Calculated properties

r2SCAN+rVV10 gives single Ta atom on suspended single-layer GaS with one V_S in the top face (remark: this method missed its lab check) a binding energy at the global-minimum site with respect to the free atom, positive if bound of 6.35 eV, a relative energy of the deepest site (zero: Ta atom in its bulk) of 1.95 eV and a lowest-energy-site energy with respect to an adatom on the pristine monolayer of -3.61 eV.
HSE06 (relaxed in HSE06) predicts that amorphous In-Zn-O (In:Zn = 1:5) containing one interstitial N$_{2}$ molecule (E$_{F}$ = E$_{C}$, N$_{2}$ gas reference, site bordering a void, molecular N$_{2}$ for q = 0, one N without metal bonds, the other with N–In bond length 2.57 Å) (remark: a learned potential made the glass; not checked against measurements; without dispersion; one site in one model) has a charged-state formation energy (q = 0) of 1.35 eV.
PBE0-D3(BJ)//ωB97X-D3(BJ) predicts that the gas-phase DEA pathway of Sn(OH)$_{4}$ with Sn(OH)$_{3}$⁻ as the ionic fragment and OH as the neutral fragment (remark: not checked against measurements) has a thermodynamic threshold (T = 0 K) of 0.73 eV.
scalar-relativistic PBE0 predicts that a pair of neutral Kr and Os atoms in vacuum (b = 0 trajectory on the lowest electronic state found, as a function of relative translational energy) (remark: not checked against measurements; lacks spin-orbit coupling, which matters here) has a r$_{min}$ at 1 eV of 2.354 Å, a r$_{min}$ at 3 eV of 2.024 Å, a r$_{min}$ at 10 eV of 1.725 Å, a r$_{min}$ at 30 eV of 1.461 Å and a r$_{min}$ at 100 eV of 1.180 Å.
LAK on r2SCAN geometries gives a Ga atom (bonded to 4 O; 2.91 Å from the defect) at interstitial H (charge -1; as a hydroxyl; nearest metals Ga at 2.3 Å, In at 2.5 Å, In at 2.5 Å, In at 2.8 Å and Ga at 2.9 Å) in non-crystalline In–Ga–Zn oxide with [In]:[Ga]:[Zn] = 3:1:1 (remark: such values missed their lab check; a learned potential made the glass; it may ionize in a larger cell; metals trap two of the electrons, and in HSE06 such forms are almost never as stable as charge +1; includes a lasting rearrangement of the glass; the sign means little, as η is near 1) a ⁷¹Ga quadrupolar coupling constant C_Q of -15.2 MHz.
HSE06 ΔSCF on r2SCAN+rVV10 geometries gives a surface O atom (bonded to 2 Hf, and to Hf of the adsorbate; 0.7 Å below the adsorbate-free surface's top heavy atom) beside the adsorbed product of the step O-H* + HfCl4 → O-HfCl3* + HCl on (001)-oriented monoclinic HfO$_{2}$ after surface hydroxylation (7.6 × 10¹⁴ OH/cm² in bridging sites) (areal coverage of 0.95 per square nanometer) (remark: its lab check passed, but had no case like this; the product may have lower forms) an O 1s core-level binding energy (CLBE, from the surface's pre-adsorption vacuum level, aligned to one measured peak) of 535.03 eV and an O 1s chemical shift referenced to the substrate's own O 1s line of -0.28 eV.
CCSD(T)//ωB97X-D3(BJ) predicts that the gas-phase electron-impact dissociative ionization NiPr + e⁻ → CH$_{3}$⁺ + CH$_{3}$CHN + 2e⁻ (parent molecule: isopropylnitrene) (remark: not checked against measurements) has a thermodynamic threshold (T = 0 K) of 10.63 eV.
transition-state theory with Eckart tunneling on r2SCAN-D4//ωB97X-D3(BJ) gives the gas-phase reaction HfCpCl3 + Si(OH)3(Si(OH)3) → Hf(Si(OH)3)CpCl2 + SiCl(OH)3 (second reactant: a molecular model of an oxygen vacancy, which is an Si-Si bond; surface modeled: silica) (remark: not checked against measurements; another of the model's groups binds in the highest saddle, which may lie too low; a far lower saddle may exist) a decadic logarithm of the reaction rate constant in cm³ per molecule per second at 100 °C in the high-pressure limit of -25.4, a decadic logarithm of the reaction rate constant in cm³ per molecule per second at 200 °C in the high-pressure limit of -24.0, a decadic logarithm of the reaction rate constant in cm³ per molecule per second at 300 °C in the high-pressure limit of -23.1 and a decadic logarithm of the reaction rate constant in cm³ per molecule per second at 400 °C in the high-pressure limit of -22.5.
r2SCAN+rVV10 on rescaled PBEsol geometries predicts that the A step (close-packed, with a square microfacet) on the (111) surface of NiSi2 (fluorite structure, unreconstructed, terrace ending in a whole Si-Ni-Si layer, one layer high, from the vicinal (223) surface with terraces 15.4 Å wide, third lowest-energy edge termination in PBEsol at midway chemical potentials, whose least coordinated atom is Ni with 4 neighbours, with 1 fewer Si atom per period than the crystal and its terraces would have) (remark: rough, as it depends on the slab's thickness; such dipoles came out smaller than the few measured ones) has a dipole moment per step-edge period μ$_{step}$ (positive for a work function decrease) of 0.073 D.
PBE0-D3(BJ)//ωB97X-D3(BJ) predicts that the gas-phase dissociative ionization e⁻ + AlMe(OMe) → Al(OMe) + CH3⁺ + 2 e⁻ (remark: not checked against measurements) has a thermodynamic threshold (T = 0 K) of 11.46 eV.
r2SCAN+rVV10 + spin-orbit coupling gives an adatom of Ti on free-standing pentagonal monolayer PdS$_{2}$ (remark: such values missed their lab check) a (+1/0) donor level above the valence band of -0.92 eV, a (+1/0) donor level below the conduction band of 2.33 eV, an ε(+1/0) vs. vacuum of -6.66 eV, a (0/-1) acceptor level above the valence band of 1.23 eV, a (0/-1) acceptor level below the conduction band of 0.19 eV and an ε(0/-1) vs. vacuum of -4.52 eV.
r2SCAN+rVV10 predicts that the reaction Al(C2H5)* + 2 F* → Al vacancy + AlF2(C2H5)(g) at a top Al atom (originally bonded to 3 F and 3 O) on fluorinated α-Al2O3(0001), with 10.2 F per nm² (in a rebuilt form of the surface, 1.37 nm² cell) (remark: not checked against measurements; a state may be metastable; the starting site has a lower form; the surface has many rebuilt forms, and lower ones may exist) has an energy required for desorption of the etch product of 4.66 eV.
PBE0-D3(BJ)/SMD//B3LYP-D4 gives aqueous-phase Ge–H bond breaking induced by OH⁻ in the GeH(SiH$_{3}$)F–H cluster representing SiGe (extra explicit waters: 3, etchant: 1 M, mechanism: associative) (remark: this method missed its lab check; the change with temperature is unreliable; ωB97M-V's barriers for Ge and SiGe are far above those from measured etch rates) a log10 of the Eyring rate constant per bond (s⁻¹) at 80 °C and 1 M etchant of -1.4.
HSE06 on r2SCAN geometries gives an O atom (bonded to 1 In and 2 Zn; 2.02 Å from the defect) at interstitial H (charge +1; as a hydroxyl; nearest metals Zn at 2.5 Å, Zn at 2.6 Å, In at 2.6 Å, In at 2.6 Å and In at 2.8 Å) in non-crystalline In–Ga–Zn oxide with [In]:[Ga]:[Zn] = 5:1:6 (remark: such values missed their lab check; a learned potential made the glass) a ¹⁷O quadrupolar coupling constant C_Q of 4.02 MHz.
r2SCAN+rVV10 gives one Hf atom on suspended graphene with a H-saturated double vacancy, each of its 4 edge atoms bearing one H (remark: this method missed its lab check; a lower state that displaces an atom of the sheet isn't counted) a binding energy at the global-minimum site with respect to the free atom, positive if bound of 3.72 eV, a relative energy of the deepest site (zero: Hf atom in its bulk) of 2.96 eV and a lowest-energy-site energy with respect to an adatom on the pristine monolayer of -2.09 eV.
r2SCAN+rVV10 gives wurtzite GaN doped with 8.33% Lu on the cation sites ((0001) film, -2% biaxial strain, Ga$_{44}$Lu$_{4}$N$_{48}$ SQS cell, homogeneous polarization switching via the h-BN-like structure) (remark: this method missed its lab check; real films switch at far lower fields) an intrinsic E$_{c}$ from the steepest slope of the path (forward) of 50.3 MV/cm and an intrinsic coercive field for backward switching, from the steepest slope of the energy path of 51.5 MV/cm.
DFT-PBEsol gives the band of the O-H stretch of weakly hydrogen-bonded OH bonded to Si (2 modes per cell) at the reacting site before the step O-H* + SiMe2(NMe2)2 → O-SiMe(NMe2)2* + CH4 on α-cristobalite SiO$_{2}$(101) surface with 4.9 single silanol groups per nm² (1.6 nm² supercell) (remark: such values missed their lab check in r2SCAN+rVV10) an intensity-weighted mean harmonic frequency of 3492 cm^-1.
RPBE//rev-vdW-DF2 gives the (211) surface of tetragonal Al$_{3}$Ti (space group I4/mmm) (outer planes as cut: Ti/Al/Al/Al at depths of 0.0/0.4/0.8/1.3 Å, axes: 3.8 × 3.8 × 8.6 Å) (remark: not checked against measurements) a work function φ of 3.51 eV.
RPBE//rev-vdW-DF2 predicts that the reaction 1/2 [Cu(iPr-amd)]2(g) + 3/2 [AlI3]2(g) + 11/2 H2(g) → CuAl2(s) + AlH2(iPr-amd)(g) + 9 HI(g) (iPr-amd: N,N'-diisopropylacetamidinate) (remark: this method missed its lab check, putting depositions too far uphill) has a ΔE$_{rxn}$ (electronic) of 7.36 eV, a free energy change of the reaction at 200 °C, 1 bar of each gas of 4.92 eV, a free energy change of the reaction at 300 °C, 1 bar of each gas of 4.48 eV and a free energy change of the reaction at 400 °C, 1 bar of each gas of 4.05 eV.
hybrid DFT (HSE06) predicts that monoclinic (P21/c) Hf0.5Zr0.5O2 with Y on 6.25% of the cation sites, Ge on 3.12% of the cation sites and compensating vacancies on 1.56% of the O sites (stress-free, one quasi-random Zr15Hf14Y2GeO63 cell) (remark: not checked against measurements) has a calculated electronic band gap (counting any defect levels) of 5.39 eV.
RPBE at r2SCAN's lattice gives the Ga-H pair ($\mathrm{Ga_{Ge}}$–$\mathrm{H_{i}}$) in rutile GeO$_{2}$ (charge 0, C1 symmetry, local vibrational mode: the 3rd highest of 3, a bend or wag of H across its bond to O) (remark: may lie within the host's longitudinal optical band) a harmonic frequency ω of 881 cm^-1.
rev-vdW-DF2 predicts that Br_Se in free-standing monolayer InSe (remark: depends on the cell's size; such values missed their lab check) has a (0/-1) acceptor level above the valence band of 1.77 eV, a (0/-1) acceptor level below the conduction band of -0.31 eV and an ε(0/-1) vs. vacuum of -4.39 eV.
ωB97X-D3(BJ) gives gaseous CH2Br (name: bromomethyl radical) a Hirshfeld atomic charge of C of -0.11 e, a q$_{Hirshfeld}$ per H atom of 0.06 e, a Hirshfeld atomic charge of Br of 0.00 e, a Hirshfeld atomic spin population of carbon of 0.73, a Hirshfeld spin population on each H atom of 0.04 and a Hirshfeld atomic spin population of bromine of 0.18.
ωB97M-V//ωB97X-D3(BJ) gives the gas-phase ion-pair formation e⁻ + Nb(NtBu)Br2 → NbBr2⁻ + NtBu⁺ (rearranged) + e⁻ (remark: not checked against measurements; a ground state's spin is unsure) a thermodynamic threshold (T = 0 K) of 9.65 eV.
DD-PBE0 on HSE06 geometries predicts that a Ge substitutional on Si ($\mathrm{Ge_{Si}}$) in sinoite (Si$_{2}$N$_{2}$O) (charge -1, spin 1/2, about C1 symmetry, nucleus: Ge with 1 O at 1.89 Å and 3 N at 1.89 to 1.95 Å, part of the defect and with the most spin) (remark: this charge is never the stable one; the isotropic part lacks core polarization) has an a$_{iso}$(⁷³Ge) of -774 MHz and a uniaxial part (A∥ − A$_{iso}$)/2 of the Ge-73 hyperfine tensor of -11.6 MHz.
detailed balance with unit sticking on optB88-vdW//rev-vdW-DF2 predicts that Al(Me-amd)(CH$_{3}$)$_{2}$ surface species on Al/Rh-terminated RhAl(110) (Me-amd: N,N'-dimethylacetamidinate) (remark: the same calculation in rev-vdW-DF2 missed its lab check on binding energies) has a log10 k$_{des}$ (s⁻¹) at 200 °C of 3.6, a log10 k$_{des}$ (s⁻¹) at 300 °C of 6.6 and a log10 k$_{des}$ (s⁻¹) at 400 °C of 8.7.
r2SCAN+rVV10 predicts that ZnEt2 adsorbed on bare AlN(10-10) (undissociated, 0.59 molecules/nm²) (remark: not checked against measurements; at best metastable, as a reacted form is lower in r2SCAN+rVV10) has an adsorption energy, defined as E(adsorbate/surface) − E(surface) − E(free adsorbate) of -2.35 eV.
hybrid DFT (HSE06) predicts that an In substitutional on Sr ($\mathrm{In_{Sr}}$) in Aurivillius-phase SrBi$_{2}$Ta$_{2}$O$_{9}$ (space group Cmc2$_{1}$) (chemical potentials referenced to the elemental phases) (remark: not checked against measurements) has a ΔH$_{f}$ (E$_{F}$ = E$_{VBM}$ + E$_{g}$/2) of 4.29 eV, a stable charge state q at midgap E$_{F}$ of 1 e, a charge-state +1 formation energy (E$_{F}$ at the VB maximum) of 2.40 eV and a charge-state -1 formation energy (E$_{F}$ at the VB maximum) of 8.83 eV.
RPBE on rescaled rev-vdW-DF2 geometries predicts that a single O_Ir defect on a site 0.7 Å under the stepped (211) surface of Ir (O shifts off the site during geometry optimization) (remark: the same calculation in rev-vdW-DF2 missed its lab check on pure metals; metastable, as the impurity lies over 1 eV lower away from the site) has a substitution energy ΔE$_{sub}$ (O reservoir: H$_{2}$O gas minus H$_{2}$, Ir reservoir: solid Ir) of 2.25 eV and a segregation energy relative to the equivalent site 4.6 Å below the surface (negative if this site is favored) of -2.14 eV.
hybrid DFT (HSE06) predicts that Sn_Ga with added H near the a-HfO$_{2}$/a-InGa$_{3}$Zn$_{2}$O$_{8}$ interface (at a depth of 1.4 Å in amorphous InGa$_{3}$Zn$_{2}$O$_{8}$ from interface 1) (remark: one site in one model; includes a wider rearrangement of the stack; the passivant doesn't stay bonded at the defect; not checked against measurements) has a H binding energy at fixed charge state q = +1 (free-atom reference, positive = bound) of 1.59 eV, a hydrogen binding energy (positive when bound, relative to the free atom) for E$_{F}$ at the top of the valence band of amorphous InGa$_{3}$Zn$_{2}$O$_{8}$ of 6.22 eV, a binding energy of H relative to a free H atom (positive if bound), Fermi level at midgap of amorphous InGa$_{3}$Zn$_{2}$O$_{8}$ of 4.79 eV and a binding energy with respect to atomic H (positive = exothermic binding) at E$_{F}$ = E$_{C}$ of amorphous InGa$_{3}$Zn$_{2}$O$_{8}$ of 3.36 eV.
DFT (r2SCAN) predicts that a Ga atom (bonded to 4 O at 1.83 to 1.89 Å) (the higher in coupling of 2 such) in non-crystalline In–Ga–Zn oxide with [In]:[Ga]:[Zn] = 1:1:2 (pristine structure from quench run 4) (remark: such values missed their lab check; a learned potential made the glass) has a ⁷¹Ga quadrupolar coupling constant C_Q of 13.5 MHz and a η$_{Q}$ of 0.69.
hybrid DFT (HSE06) gives a near-interface Si vacancy in Si$_{3}$N$_{4}$/Si(001) (depth 5.5 Å in Si (interface 2), site coordinated by 4 Si) (remark: one site in one model; one charge is only metastable; this method missed its lab check) a thermodynamic charge-state transition energy (-1/-2) from the top of the silicon valence band of 1.30 eV, a CTL (-1/-2) depth below the Si CBM of -0.18 eV, a trap energy E$_{T}$ − E$_{V}$ for the -1/-2 transition, with respect to the a-Si$_{3}$N$_{4}$ valence band of 2.70 eV and a separation between the amorphous Si$_{3}$N$_{4}$ conduction-band edge and the -1/-2 trap level, E$_{C}$ − E$_{t}$ of 1.75 eV.